Within DFT (PBE), TaNbC2 (P-3m1) is found to have a softest optical mode frequency at q = 0 (negative if unstable) of 81.89 cm-1.